DFT results

trigonal NbSi3C4 [P3m1, #156], N_{C} center (site 4 of 4), 6.25% N by PW91 → density of states within about 0.4 eV of the Fermi level 0.267 states/eV per atom
orthorhombic Ta2F [Fmmm, #69] by r2SCAN meta-GGA → density of states within about 0.4 eV of the Fermi level 0.612 states/eV per atom
monoclinic Pt3S2Se4 [C2/m, #12], V_{Se}^{0} center (site 1 of 2), 27-atom cell by PBE+D3(BJ) → density of states within about 0.4 eV of the Fermi level 0.302 states/eV per atom
trigonal ZnAl2 [P-3m1, #164], In_{Al} center (next to 12 Al), 1 in 16 by PBE+D3 → density of states within about 0.4 eV of the Fermi level 0.381 states/eV per atom
BaCaTiNbO6 [P4mm] by DFT (PBE) → density of states within about 0.4 eV of the Fermi level 0.215 states/eV per atom
orthorhombic Mo3ReS8 [Pmm2, #25], V_{S}^{0} center (site 1 of 4), 24-atom cell by PBE+D3(BJ) (remark: doubtful) → density of states within about 0.4 eV of the Fermi level 0.324 states/eV per atom
hexagonal NbWSe4 [P-6m2, #187], V_{Se}^{0} center (next to 3 Nb), 24-atom cell by r²SCAN+rVV10 → density of states within about 0.4 eV of the Fermi level 0.221 states/eV per atom
Mg2Cd [Cmcm], Pb substituting for Mg (next to 6 Cd and 6 Mg), 1 in 24 by PBE+D3(BJ) (remark: doubtful) → density of states within about 0.4 eV of the Fermi level 0.314 states/eV per atom
triclinic NbWMo2S8 [P1, #1] by GFN1-xTB (tight binding) → density of states within about 0.4 eV of the Fermi level 0.321 states/eV per atom
hexagonal ordered W0.25Mo0.75N [P-6m2, #187], V_{N}^{0} center (next to 6 Mo), 32-atom cell by RPBE → density of states within about 0.4 eV of the Fermi level 0.428 states/eV per atom
Bi8TeSe3 [P3m1] by PBE+D3(BJ) → density of states within about 0.4 eV of the Fermi level 0.439 states/eV per atom
cubic ordered Hf0.75Zr0.25N [Pm-3m, #221] by DFT (PBEsol) → density of states within about 0.4 eV of the Fermi level 0.296 states/eV per atom